hawleyite (CdS), Sb-on-Cd substitution by HSE06 → shortest Sb–S separation, defect charge +3 2.38 angstrom, magnitude of the Sb displacement from its lattice site for defect charge +3 0.01 angstrom, shortest Sb–S separation, defect charge +2 2.50 angstrom, magnitude of the Sb displacement from its lattice site for defect charge +2 0.04 angstrom, shortest Sb–S separation, defect charge +1 2.55 angstrom, magnitude of the Sb displacement from its lattice site for defect charge +1 0.17 angstrom
an adatom of Sb on free-standing monolayer 1T-PtS2 by HSE06 (remark: such sites, shapes and spins missed their lab check) → distance from Sb to the nearest S atom, charge state q = -1 2.33 angstrom, Bader partial charge on the Sb atom, cell charge -1 0.96 e